* monoclinic gallium sesquioxide, In$_\text{Ga}$, Ga_oct site, q = 0: r2SCAN distance from In to O (the nearest O) 2.08 Å, stretching force constant between In and O (the nearest O) 9.1 eV/Å², distance from In to O (the 2nd to 3rd nearest O) 2.10 Å, stretching force constant between In and O (the 2nd to 3rd nearest O) 8.5 eV/Å², distance from In to O (the 4th nearest O) 2.16 Å, stretching force constant between In and O (the 4th nearest O) 5.9 eV/Å²